DFT results

According to LDA, Hf0.5Zr0.5O2, polar orthorhombic Pca21 structure, O sublattice 3.12% vacant with no charge compensation ((111) film at +2% biaxial strain, one quasi-random Hf16Zr16O62 cell, single domain, axis 1 the long one and 3 along the polarization as counted from fluorite) (remark: not checked against measurements) has an elastic stiffness constant C11 of 356 GPa, an elastic stiffness constant C22 of 372 GPa, an elastic stiffness constant C33 of 344 GPa, an elastic stiffness constant C23 of 117 GPa, an elastic stiffness constant C13 of 106 GPa and an elastic stiffness constant C12 of 138 GPa.
At the PBE0-D3(BJ)/SMD//B3LYP-D4 level, hydrolytic Si–N scission by the acid H3O⁺(aq) in a Si(NHSiH3)2F-NHSiH3 cluster representing silicon nitride (3 further explicit waters, etchant at 1 mol/L, associative path) (remark: this method missed its lab check; the change with temperature is unreliable; ωB97M-V's Si-N barriers are far below those from measured etch rates) shows a per-bond log10 TST rate (rate in s⁻¹) for 1 M etchant at T = 80 °C of 4.1 and a per-bond log10 TST rate (rate in s⁻¹) for 1 M etchant at T = 160 °C of 4.1.
According to r2SCAN with semicore states, an O atom (bonded to 2 In and 2 Zn at 1.91 to 2.25 Å) in amorphous InGaZnO4 (cooled at 270 K/ps) (defect-free, quenched sample 1) (remark: such values missed their lab check; a learned potential made the glass) has a ¹⁷O QCC (C_Q) of 1.72 MHz.
According to ωB97M-V/SMD//B3LYP-D4, the aqueous cleavage of the Ti-N bond of Ti(OOH)(OH)2-NHTi(OH)3 (a cluster model of titanium nitride in peroxide) by F⁻ (3 further explicit waters, etchant at 1 mol/L, a path on which the metal first binds the new group) (remark: this method missed its lab check; the change with temperature is unreliable; the metal has fewer neighbors than in many solids, so may react far more easily than its film; the metal may hold too few waters; ωB97M-V's barriers on metals are below measured ones; forms with a further bridge, which can be much lower, were left out) has a Δ‡G at 80 °C (greatest increase from the reactants or any preceding local minimum) of 47.6 kJ mol⁻¹ and a per-bond log10 TST rate (rate in s⁻¹) for 1 M etchant at T = 80 °C of 5.8.
At the r2SCAN with HSE06 band edges level, arsenic substituting for oxygen in tetragonal perovskite TiBaO3 (on the 1b site with 2 Ti neighbours at a mean 2.05 Å) (remark: the perfect host is probably unstable at 0 K; a further charge may be stable; this method missed its lab check) shows a highest stable charge state of 5 e and a lowest stable net charge of -1 e.
According to ωB97M-V//ωB97X-D3(BJ), the gas-phase dissociation SiPhF3 → SiF3 + Ph (remark: not checked against measurements) has a ΔE_diss(0 K) of 4.78 eV.
At the ωB97M-V//ωB97X-D3(BJ) level, the gas-phase ion-pair formation e⁻ + MoBr(CO)4 → MoBr(CO)3⁻ + CO⁺ + e⁻ (remark: not checked against measurements) shows a thermodynamic threshold (T = 0 K) of 11.94 eV.
At the r2SCAN+rVV10 level, polar orthorhombic (Pca21) HfO2 with Ba on 3.12% of the cation sites and compensating vacancies on 1.56% of the O sites ((111) film at -3% biaxial strain, one quasi-random Hf31BaO63 cell) shows an average Bader charge per Ba atom of 1.51 e, an average Bader charge per Hf atom of 2.72 e and an average Bader charge per O atom of -1.36 e.
At the RPBE on rescaled r2SCAN geometries level, a freestanding nanowire (growth direction [110], diameter 0.8 nm) of Al2Cu [I4/mcm] (30 atoms per repeat, as Al20Cu10, 300 K, current along the wire) (remark: not checked against measurements) shows a G_ball (ΔEF = -0.2 eV) of 3.58 G₀, a G_ball (ΔEF = -0.1 eV) of 4.72 G₀, a G_ball (ΔEF = +0.1 eV) of 3.07 G₀ and a G_ball (ΔEF = +0.2 eV) of 3.11 G₀.
At the PBE0-D3(BJ)//ωB97X-D3(BJ) level, the gas-phase dissociation SnF4(PMe3) → SnF4 + PMe3 (remark: not checked against measurements) shows a ΔE_diss(0 K) of 1.50 eV.
According to r2SCAN ΔSCF on r2SCAN+rVV10 geometries, a surface O atom (bonded to 2 Hf, and to Hf of the adsorbate; level with the adsorbate-free surface's top heavy atom) beside the adsorbed product of the step HfCp(NMe2)3 → Hf(C5H5)(NMe2)2* + NMe2* on HfO2(-111) (monoclinic, clean surface) (coverage 0.76 per nm²) (remark: its lab check passed, but had no case like this; the product may have lower forms) has a binding energy Eb of the oxygen 1s level with respect to the vacuum level of the surface without adsorbates (calibrated to one measured line) of 535.20 eV, a XPS chemical shift of O 1s from the substrate component of -0.28 eV, an initial-state contribution to the O 1s core-level shift relative to the substrate peak of -0.35 eV and a core-hole screening contribution to the O 1s BE shift relative to the substrate signal of 0.07 eV.
According to PBE0-D3(BJ) on r2SCAN+rVV10 geometries, the reaction Si-H + H2O → Si-OH + H2 of one molecule with one Si-H bond in hydrogenated amorphous silicon carbonitride (SiCN:H) with 39% H (modelled as Si36N22C28H54) (at the bond with the lowest transition state found) (remark: barely checked against measurements; the glass is a bond-switching model; probably about 0.2 eV too low, to judge by coupled cluster on molecules) has a ΔE‡ relative to the molecule's lowest minimum beside the bond of 1.67 eV.
At the RPBE level, the Σ9 (114)[1-10] symmetric tilt grain boundary in CsCl-type NiAl (remark: not checked against measurements) shows an interfacial energy of the grain boundary of 0.906 J/m².
According to rev-vdW-DF2, a substitutional Mn atom in the top layer of Ir(100) (remark: the real surface reconstructs, unlike this one) has a Mn z-coordinate relative to the top atoms of the clean slab (positive towards vacuum) of 0.10 Å, an off-centre displacement of the manganese atom of 0.10 Å, a nearest-neighbor Mn–Ir distance of 2.69 Å, a Bader charge on Mn of 0.76 e, a change in the slab's magnetic moment of 3.0 μB and a maximum atomic displacement d_max in the host of 0.03 Å.
According to B3LYP-D4/C-PCM, the first transition state in the aqueous cleavage of the Si-O bond of Si(OH)3-OB(OH)2 (a cluster model of borosilicate glass) by F⁻ (3 further explicit waters, etchant at 1 mol/L, associative path; at this point: Si-F forms) has an interatomic distance r(Si-O) for the bond to the departing group of 1.645 Å, a magnitude of the imaginary wavenumber of 177 cm-1, an internuclear distance of the nascent Si–F bond of 2.142 Å and an angle between the forming bond and the leaving-group bond of 86 deg.
According to ωB97M-V//ωB97X-D3(BJ), gaseous Rh(cod)⁻ (anion of: (1,5-cyclooctadiene)rhodium) (remark: a ground state's spin is unsure) has a 2S+1 (ground state) of 1.
At the ωB97M-V/SMD//B3LYP-D4 level, Zr–O bond cleavage in Zr(OH)3-OZr(OH)3 (a cluster model of ZrO2) by H2PO4⁻ in aqueous solution (3 further explicit waters, etchant at 1 mol/L, a path on which the metal first binds the new group) (remark: this method missed its lab check; the metal has fewer neighbors than in many solids, so may react far more easily than its film; the metal may hold too few waters; ωB97M-V's barriers on metals are below measured ones; forms with a further bridge, which can be much lower, were left out) shows a gas-phase electronic contribution to ΔG‡ at 25 °C of 28.5 kJ mol⁻¹, a continuum solvation contribution to ΔG‡ at 25 °C of 21.9 kJ mol⁻¹, a ZPE correction to the activation free energy at 25 °C of 0.6 kJ mol⁻¹, a thermal enthalpy term in the activation free energy at 25 °C of -2.9 kJ mol⁻¹ and an entropic barrier −TΔS‡ at 25 °C of 5.9 kJ mol⁻¹.
According to PBEsol on r2SCAN+rVV10 geometries, wurtzite AlN with Sc on an Al site and O on an N site, paired, at the 180° domain wall on (21-30) (an IDB* with a kink every 2½ cells, whose step moves those kinks, charge +1, defect at (0.333, 0.667, 0) and (0.333, 0.667, 0.5) of the non-polar parent's cell, one defect per 82 Å² of wall) (remark: not checked against measurements; uncorrected for its images' field, which can attract the wall) has a defect binding energy at the domain wall, where positive values favour binding of 0.149 eV and an absolute energy difference between the two domains of 0.261 eV.
At the r2SCAN+rVV10 level, the band of the antisymmetric C-H stretch of CH3 bonded to Si (6 modes per cell) at the reacting site after the step N-H* + SiMe3(NMe2) → N-SiMe3* + HNMe2 on (2×1)-reconstructed Si(100) surface with each dimer capped by one NH2 and one H and all NH2 on the same side of the row (1.2 nm² cell) (remark: the product may have lower forms) shows a lower end of the band's harmonic frequency range of 3076 cm-1, a maximum harmonic wavenumber among the band's modes of 3101 cm-1, a harmonic vibrational frequency for an electric field normal to the surface of 3088 cm-1 and a harmonic wavenumber for an electric field parallel to the surface of 3096 cm-1.
According to transition-state theory on rev-vdW-DF2//r2SCAN+rVV10, the reaction Mo(PhEt)2 → C16H19Mo* + H* (by C-H scission; Mo(PhEt)2 = bis(ethylbenzene)molybdenum) at a full inhibitor layer of butanal (bound by butanal → C4H7O* + ½ H2; 5.9 per nm²) on bare Mo(110) (1.54 nm² cell, gas at 10 Pa) (remark: not checked against measurements; an unconfirmed saddle; with estimated vibrations) has an Arrhenius activation energy for reaction from the adsorbed state (250 °C) of 2.83 eV, a log10 of the rate constant from the adsorbed state in s⁻¹ at 250 °C of -14.8, a log10 of the rate constant of the reverse reaction in s⁻¹ at 250 °C of 8.2 and a lg of the reactive collision probability at the surface at 250 °C of -28.8.
At the r2SCAN-D4/SMD//B3LYP-D4 level, Si-H cleavage by OH⁻(aq) in SiHF2-H (3 further explicit waters, etchant at 1 mol/L, associative path) (remark: this method missed its lab check; another path, with a much lower barrier, may be taken instead) shows a Δ‡G at 25 °C (greatest increase from the reactants or any preceding local minimum) of 63.2 kJ mol⁻¹ and a per-bond log10 TST rate (rate in s⁻¹) for 1 M etchant at T = 25 °C of 1.7.
According to HSE06, silver substituting for silicon in β-Si3N4 [P63/m] (net spin 1 μB at charge -2 and 0 μB at charge -3) has a trap level Et − Ev (2-/3-) of 3.21 eV and a trap depth Ec − Et (2-/3-) of 2.56 eV.
According to rev-vdW-DF2, Ru_5 on clean AlN(10-10) (unreacted with the surface) (remark: the same calculation in r2SCAN+rVV10 missed its lab check; a larger cell may hold a lower, longer shape) has an energy of the heaped or upright form less the flat-lying form of 0.57 eV.
At the RPBE//rev-vdW-DF2 level, HCOO on F/Rh(111) at an F precoverage of 11.9 atoms/nm² (1.01 nm² cell) (remark: the same calculation in rev-vdW-DF2 missed its lab check on clean surfaces) shows a formation energy w.r.t. H2O(g) + CH4(g) + H2(g) of 3.73 eV and an adsorption energy relative to that on the clean surface (positive = destabilized) of 1.73 eV.
According to r2SCAN on r2SCAN+rVV10 geometries, a surface O atom (bonded to 3 Al, and to Si of the adsorbate; 0.1 Å above the adsorbate-free surface's top heavy atom) beside the adsorbed product of the step SiMe3Cl → SiMe3* + Cl* on clean α-Al2O3(0001) surface (coverage 0.73 per nm²) (remark: the product may have lower forms) has a Bader charge on O in the ground state of -1.68 e and a final-state partial charge on O from Bader analysis, including the charge of the core hole of -0.98 e.
According to PBE0-D3(BJ), the gas-phase reaction SiH3(iPr) → SiH4 + propene has a magnitude of the imaginary vibrational frequency at the first-order saddle point of 1095 cm-1, a C-H distance of the breaking bond at the TS of 1.584 Å, a Si-C distance of the breaking bond at the TS of 2.205 Å and a forming Si-H bond length in the transition state of 1.610 Å.
According to CCSD(T)//ωB97X-D3(BJ), the gas-phase dissociative ionization e⁻ + InEtCl → InEt⁺ + Cl + 2 e⁻ (remark: not checked against measurements) has a thermodynamic threshold (T = 0 K) of 9.81 eV.
According to rev-vdW-DF2, the loss of one Cl atom from adsorbed AlCl2I to the Al/Ir-terminated IrAl(110) surface, leaving AlClI* and Cl* (remark: this method puts whole depositions too far uphill) has a reaction energy E_rxn, non-interacting separate adsorbates of 0.34 eV.
At the r2SCAN level, a Zn atom (neighbours O at 1.90, 1.92 and 2.11 Å; nearest metal Zn at 2.74 Å; 1.64 Å from the defect) with the most spin in its sphere at an O vacancy (charge +1; the missing O was bonded to 1 Ga and 3 Zn; nearest metals Zn at 1.6 Å, Zn at 1.9 Å, Zn at 2.2 Å, Ga at 3.2 Å and Zn at 3.2 Å) in gallium zinc oxide (amorphous, 1 Ga per 2 Zn) (remark: not checked against measurements; a learned potential made the glass; the isotropic part lacks core polarization; this form is never the stable one in HSE06) shows a zinc-67 isotropic hyperfine constant of 237 MHz, a ⁶⁷Zn HFC tensor principal value of least magnitude of 225 MHz, an intermediate-magnitude principal value of the ⁶⁷Zn hyperfine tensor of 231 MHz and a largest-magnitude ⁶⁷Zn A-tensor principal component of 256 MHz.
At the rev-vdW-DF2 level, free-standing monolayer arsenene (buckled honeycomb) (remark: such values missed their lab check) shows an absolute VBM energy (vacuum level = 0) of -5.49 eV.
At the r2SCAN level, an O atom (bonded to 3 In and 1 Zn; 3.31 Å from the defect) at interstitial H (charge -1; as H on metal; nearest metals Zn at 1.8 Å, Zn at 1.9 Å, In at 2.1 Å, Zn at 2.9 Å and Zn at 3.0 Å) in amorphous In-Zn oxide (In:Zn = 1:3) (remark: such values missed their lab check; a learned potential made the glass; usually not the lowest form at this charge; the sign means little, as η is near 1) shows a ¹⁷O QCC (C_Q) of 1.48 MHz and an asymmetry parameter η of the electric field gradient tensor of 0.98.
At the HSE06 on r2SCAN geometries level, a hydroxyl's H at interstitial H (charge +1) in a-InGaZnO (In:Ga:Zn = 5:1:6) (remark: such values missed their lab check, which had only other elements; a learned potential made the glass; some sites include a lasting rearrangement of the glass) shows an unsigned quadrupolar coupling C_Q of the ²H nucleus, average of 16 sites of 0.250 MHz, a magnitude of the ²H NQCC C_Q, lowest of 16 sites of 0.161 MHz, a ²H nuclear quadrupole coupling constant C_Q (absolute value, maximum over 16 sites) of 0.306 MHz, a SD (1σ) of abs(C_Q) for ²H over 16 sites of 0.046 MHz, an avg. absolute ²H QCC (C_Q, 8 sites, attached O bonded to 2 In + 1 Zn) of 0.250 MHz and an avg. absolute ²H QCC (C_Q, 5 sites, attached O bonded to 1 In + 2 Zn) of 0.241 MHz.